Within hybrid DFT (HSE06), ruthenium on the hafnium site (Ru$_\text{Hf}$) in monoclinic HfO$_{2}$ (P2$_{1}$/c) (charge +2, spin 1, about C1 symmetry, nucleus: O with 1 Ru at 1.85 Å and 2 Hf at 2.25 to 2.26 Å, 1.85 Å from the atom with the most spin) is found to have a net p-electron spin within the atom's projector augmented-wave sphere of 0.151 electrons.